ScF3(100) surface at its five-coordinated site, ligand transfer F* + Hacac → acac* + HF, which hands acac to a top Sc atom (originally bonded to 5 F), cell area 1.62 nm²
functional: r²SCAN+rVV10
O-Sc separation at the saddle point (bond formed in the reaction): 2.06 Å
H-F separation at the saddle point (bond formed in the reaction): 1.13 Å
r(H-O) at the TS, bond broken: 1.21 Å
r(F-Sc) at the TS, bond broken: 2.16 Å
lower bound for the TS imaginary mode (magnitude): 252 1/cm